Computed values

Calculations on MgZnC [R-3m] (2 + 2 superlattice) with mTASK yield a mean electron mass of 0.04 m_e.

Calculations on ZnSnAsP [P-4] (2 + 2 superlattice) with HSE06 yield a mean electron mass of 0.07 m_e.

Calculations on trigonal ordered K0.5Na0.5CuTe [P-3m1] with PBEsol+SOC yield a mean electron mass of 0.09 m_e.

Calculations on monoclinic MgMnW2O8 [P2] (1 + 1 superlattice) with r2SCAN+rVV10 (remark: not the ground state) yield a mean electron mass of 1.86 m_e.